First-principles data

* MnHf3Se7 (R-3): r2SCAN+rVV10 magnetic moment 0.0 μB per atom
* BiRhS (P2₁3, No. 198): r2SCAN+rVV10 magnetic moment 0.0 μB per atom
* PbRh4O8 (R-3m): r2SCAN meta-GGA magnetic moment 0.0 μB per atom
* Ge₁₂Sb (C2/m, No. 12): r2SCAN+rVV10 magnetic moment 0.0 μB per atom
* Rb3Ba4Ca8Si5As2 (P4/mmm): r2SCAN+rVV10 magnetic moment 0.0 μB per atom
* Y7HfB16 (P6/mmm): r2SCAN meta-GGA magnetic moment 0.0 μB per atom
* PdAu7 (I4/mmm): r2SCAN meta-GGA magnetic moment 0.0 μB per atom
* AlSeBr₇ (Pc, No. 7): r2SCAN+rVV10 magnetic moment 0.0 μB per atom
* ordered HgW₀.₅Mo₀.₅O₄ (Pc, No. 7): r2SCAN meta-GGA magnetic moment 0.0 μB per atom
* cubic Na₂WO₄: r2SCAN meta-GGA magnetic moment 0.0 μB per atom
* Gd₅Bi₃O₁₂ (Im3̄m, No. 229): r2SCAN meta-GGA (remark: the magnetic order is undecided) magnetic moment 0.3 μB per atom
* CaSiAs₂ (I4̄2d, No. 122): HSE06+D3 magnetic moment 0.0 μB per atom
* Cs₄HfIn₄SiP₈ (I222, No. 23): r2SCAN+rVV10 magnetic moment 0.0 μB per atom
* Ti2O2N (R-3m): r2SCAN meta-GGA (remark: the magnetic order is undecided) magnetic moment 0.1 μB per atom
* SrAg35 (P-6m2): r2SCAN meta-GGA magnetic moment 0.0 μB per atom
* Ge₁₃As₄Te₂ (Fd3̄m, No. 227): r2SCAN+rVV10 magnetic moment 0.0 μB per atom